First-principles data

compound & symmetry & case & functional & remark & result \\
\hline
Zn2Fe & No. 63 & (001) surface, 6.3-Å-thick slab & HSE06 & - & D(E) averaged from about 0.2 eV below to about 0.2 eV above EF 0.332 states/eV per atom; largest on-site spin moment 3.240 μB \\
BiSn2Ag & No. 63 & (001) surface, 8.5-Å-thick slab & LDA & - & D(E) averaged from about 0.2 eV below to about 0.2 eV above EF 0.557 states/eV per atom \\
Ba2Au6AgZn & C2/m & (010) surface, 6.9 Å film & LDA & doubtful & D(E) averaged from about 0.2 eV below to about 0.2 eV above EF 0.313 states/eV per atom \\
GaCu2NiSc4 & No. 166 & (11-20) surface, 11.4-Å-thick slab & HSE06 & - & D(E) averaged from about 0.2 eV below to about 0.2 eV above EF 0.565 states/eV per atom \\
Al3Pt2Ru2Ti & No. 99 & (110) surface, 6.5-Å-thick slab & PBEsol & - & D(E) averaged from about 0.2 eV below to about 0.2 eV above EF 0.445 states/eV per atom \\
Ni4NbP2 & No. 136 & (001) surface, 8.8-Å-thick slab & PBEsol & - & D(E) averaged from about 0.2 eV below to about 0.2 eV above EF 0.787 states/eV per atom \\
Cu4Ni4Pd & No. 139 & (001) surface, 3.5-Å-thick slab & PBEsol & doubtful & D(E) averaged from about 0.2 eV below to about 0.2 eV above EF 1.074 states/eV per atom; spin polarisation of the electronic states near the Fermi level -57.27 % \\
FeVTa2 & No. 123 & - & LDA & - & D(E) averaged from about 0.2 eV below to about 0.2 eV above EF 0.722 states/eV per atom; mean carrier speed at the Fermi energy 3.464 10⁵ m/s; largest on-site spin moment 0.001 μB \\
MnSr2O3F & No. 129 & (100) surface, 5.7-Å-thick slab & PBEsol & not the ground state & D(E) averaged from about 0.2 eV below to about 0.2 eV above EF 0.127 states/eV per atom; spin polarisation of the electronic states near the Fermi level 100 %; largest on-site spin moment 3.304 μB \\
TiCu2Ga & Fm-3m & (110) surface, 6.3 Å film & r²SCAN & - & D(E) averaged from about 0.2 eV below to about 0.2 eV above EF 0.719 states/eV per atom \\
SrCa2Zn3 & P4/mmm & (110) surface, 5.2 Å film & PBEsol & - & D(E) averaged from about 0.2 eV below to about 0.2 eV above EF 0.707 states/eV per atom \\
FeNi & No. 129 & (100) surface, 6.1-Å-thick slab & vdW-DF-cx & - & D(E) averaged from about 0.2 eV below to about 0.2 eV above EF 1.126 states/eV per atom; spin polarisation of the electronic states near the Fermi level -66.40 %; largest on-site spin moment 2.969 μB \\
ζ-Ti4N3 & - & - & OFR2 & - & D(E) averaged from about 0.2 eV below to about 0.2 eV above EF 0.540 states/eV per atom \\
TiHf4C5 & - & thin (100)-oriented layer, roughly 7 Å in thickness, corresponding to a {310} face of the cubic parent & r²SCAN & - & D(E) averaged from about 0.2 eV below to about 0.2 eV above EF 0.102 states/eV per atom \\
Ba2Zn2Al & C2/m & - & HSE06 & - & D(E) averaged from about 0.2 eV below to about 0.2 eV above EF 0.674 states/eV per atom \\
AgAu8 & - & thin (110)-oriented layer, ~12 Å thick ({100} of the parent cubic lattice), outermost Au replaced by Cu & PBEsol & - & D(E) averaged from about 0.2 eV below to about 0.2 eV above EF 0.319 states/eV per atom \\